Calculated properties

- Cu4Zn2SiGeS8 [#5]: r2SCAN calculated electronic band gap 1.21 eV
- Ca4Tl4S4BrCl3 [#160]: rev-vdW-DF2 E_f -1.70 eV per atom
- Pt2Cu5Zn [#55]: HSE06 N(E) within ~0.4 eV of EF 0.164 states/eV per atom
- Cs2PbCl6(10-10) slab [#164], film 12.6 angstroms in thickness: r2SCAN calculated minimum direct energy gap 1.842 eV
- Ba2SnTe3(001) slab [#15], film 9.0 angstroms in thickness: r2SCAN calculated electronic band gap 2.03 eV
- PdFeOTe(101) slab [#129], film 10.5 angstroms in thickness: PBEsol+DMFT (remark: doubtful: the cells may differ in a second way, such as a distortion that only some of them made, so their differences needn't come from the stated change) largest local d moment surviving at long times in the paramagnet 3.664 Bohr magnetons, maximum instantaneous local moment of a d shell 3.711 Bohr magnetons
- TiCoAl(10-10) slab [#194], film 7.2 angstroms in thickness: vdW-DF2 electron work function 3.14 eV
- MgCdZnSe3 [#156]: PBEsol electron effective mass 0.10 m_0
- Ru2CoNi3 [P3m1], (11-20) surface, 7.8 Å film: r2SCAN N(E) within ~0.2 eV of EF 1.076 states/eV per atom, electron spin polarization in an energy window around EF -44.80 %, largest local magnetic moment (spin contribution) 2.093 Bohr magnetons
- Cs2Cd2SPo2(010) slab [#12], film 11.8 angstroms in thickness: BLYP ionization potential (IP) 3.92 eV
- Ti6AlAs2 [#157]: rev-vdW-DF2 N(E) within ~0.4 eV of EF 0.650 states/eV per atom
- CaF2-type PtAl2, Ge_Pt center, site fraction 1/16: HSE06 N(E) within ~0.4 eV of EF 0.312 states/eV per atom
- Zn3Al(11-20) slab [#166], film 4.2 angstroms in thickness: LDA N(E) within ~0.2 eV of EF 0.349 states/eV per atom
- Ti2NbRh3 [P4/mmm], (110) surface, 4.1 Å film: PBEsol E_surf 2.27 J/m2
- TaIrAl2 [P4/mmm], Pb substituting for Al, 1 in 16: r2SCAN N(E) within ~0.4 eV of EF 0.269 states/eV per atom
- Cu2TeCl6 [#148], 2D form, 1-layer: mBEEF ionization potential (IP) 6.20 eV